First-principles data

Y2ScRh5Si2 (P4/mbm) by r²SCAN -> colour CIELAB (L*) 73, colour CIELAB (a*) 4, colour CIELAB (b*) 10, colour CIELAB (C*) 11
YZrSi2 (Pmc2_1) by r²SCAN -> colour CIELAB (L*) 73, colour CIELAB (a*) 2, colour CIELAB (b*) 0.00, colour CIELAB (C*) 2
NiAsTe (Pmn2_1) by r²SCAN -> colour CIELAB (L*) 80, colour CIELAB (a*) 0.00, colour CIELAB (b*) 0.00, colour CIELAB (C*) 0.00
CaYZn2Al2 (P-3m1) by r²SCAN -> colour CIELAB (L*) 75, colour CIELAB (a*) 4, colour CIELAB (b*) 1, colour CIELAB (C*) 4
V3AuC2 (P63/mmc) by r²SCAN -> colour CIELAB (L*) 80, colour CIELAB (a*) 4, colour CIELAB (b*) 6, colour CIELAB (C*) 7
Rh6Ga5Ge (Cmmm) by r²SCAN -> colour CIELAB (L*) 75, colour CIELAB (a*) 0.00, colour CIELAB (b*) 0.00, colour CIELAB (C*) 0.00
Mg6CdIn (P-6m2) by r²SCAN -> colour CIELAB (L*) 94, colour CIELAB (a*) 0.00, colour CIELAB (b*) -1, colour CIELAB (C*) 1
Ca2Ni3AlAs4 (P-4m2) by r²SCAN -> colour CIELAB (L*) 68, colour CIELAB (a*) -3, colour CIELAB (b*) -4, colour CIELAB (C*) 5
La2Rh2Au (P4/mbm) by r²SCAN -> colour CIELAB (L*) 79, colour CIELAB (a*) 0.00, colour CIELAB (b*) 3, colour CIELAB (C*) 3
Cu2Al (I4/mmm) by r²SCAN -> colour CIELAB (L*) 77, colour CIELAB (a*) 16, colour CIELAB (b*) 3, colour CIELAB (C*) 16
ZrCuAg2 (Pmm2) by r²SCAN -> colour CIELAB (L*) 85, colour CIELAB (a*) -2, colour CIELAB (b*) 14, colour CIELAB (C*) 14
Nb2Pt9Al (P4/mmm) by r²SCAN -> colour CIELAB (L*) 81, colour CIELAB (a*) 0.00, colour CIELAB (b*) -4, colour CIELAB (C*) 4